First-principles data

We ran HSE06 hybrid DFT on a neutral vacancy on the Bi sublattice (site 1 of 2) in Pd<sub>3</sub>Bi (Pmma, orthorhombic) (calculated in a cell of 32 atoms) and found that its average DOS within approximately ±0.4 eV of the Fermi level is 0.374 states/eV per atom.